When the reaction Ta-N + H2 → Ta-H + H-N of one molecule with one Ta-N bond in a-Ta₃N₅ (at one 2.2 Å bond picked for a low transition state and for a low product, with the attacked Ta bonded to 6 N, and the leaving N to 3 Ta at angles of 94° and 172° to the bond, in the product) is calculated with r2SCAN+rVV10 (remark: a learned potential made the glass; other bonds change too; the attacked bond doesn't fully break), the net Bader charge of the tantalum atom under attack is 2.56 e, the Bader charge of the leaving nitrogen is -1.46 e, the partial charge (Bader) on the attacking H of the molecule is -0.46 e and the partial charge (Bader) on the transferred H is 0.37 e.